Calculated properties

crystal & symmetry & system & functional & remark & result \\
\hline
alpha-Ta$_{3}$Ge & - & at 600 K & r2SCAN & metallic, and in good metals electrons carry most of the heat; the lattice part leaves out scattering by electrons, so may be too high & lattice thermal conductivity 2.8 W/(m K); isotopically pure lattice thermal conductivity 2.8 W/(m K); lattice thermal conductivity in 100 nm grains 2.0 W/(m K); lattice thermal diffusivity 1.2 mm²/s; isochoric heat capacity 2.37 MJ/(m³ K); heat capacity weighted anharmonic linewidth percent of frequency 1.5 \\
TaMnCa$_{2}$O$_{6}$ & P2$_{1}$/m & at 600 K & r²SCAN+U & - & lattice thermal conductivity (a) 2.6 W/(m K); lattice thermal conductivity (b) 3.2 W/(m K); lattice thermal conductivity (c) 2.5 W/(m K) \\
Sr$_{2}$GeAsN & P2$_{1}$/m & at 600 K & r2SCAN & - & lattice thermal conductivity (a) 1.2 W/(m K); lattice thermal conductivity (b) 1.6 W/(m K); lattice thermal conductivity (c) 1.1 W/(m K) \\
GdVO4 & I41/amd & at 600 K & r2SCAN & - & lattice thermal conductivity (a) 3.7 W/(m K); lattice thermal conductivity (b) 3.7 W/(m K); lattice thermal conductivity (c) 4.7 W/(m K) \\